beta-Ga2O3 in C2/m, Re on Ga's site, charge +1, spin 3/2, on the Ga site with 6 O at a mean 2.00 Å, about Cs symmetry, nucleus: Ga with 4 O at 1.82 to 1.89 Å, 3.37 Å from the atom with the most spin; hybrid DFT (HSE06) (remark: the isotropic part lacks core polarization); isotropic hyperfine parameter a(⁶⁹Ga): 16.4 MHz; dipolar hyperfine coupling T(⁶⁹Ga) (A∥ = A_iso + 2T): 1.09 MHz
GaN (gallium nitride), defect pair of beryllium in an interstitial position and lithium incorporated on the gallium sublattice (Be_i–Li_Ga), charge +1, spin 1/2, about Cs symmetry, nucleus: Ga with 4 N at 1.94 to 1.95 Å, 3.49 Å from the atom with the most spin; r2SCAN on HSE06 geometries (remark: the isotropic part lacks core polarization; in a test radical the isotropic part was over 25% off the all-electron value); isotropic hyperfine parameter a(⁶⁹Ga): -17.5 MHz; dipolar hyperfine coupling T(⁶⁹Ga) (A∥ = A_iso + 2T): 0.59 MHz
GaAs (gallium arsenide), defect pair of the arsenic vacancy and beryllium incorporated on the gallium sublattice (VAs–BeGa), charge -1, spin 1/2, about Cs symmetry, nucleus: Ga with 4 As at 2.45 to 2.46 Å, 4.13 Å from the atom with the most spin, mean of 2 alike; DD-PBE0 on HSE06 geometries (remark: this charge is never the stable one; the isotropic part lacks core polarization); isotropic hyperfine parameter a(⁶⁹Ga): 157 MHz; dipolar hyperfine coupling T(⁶⁹Ga) (A∥ = A_iso + 2T): 5.68 MHz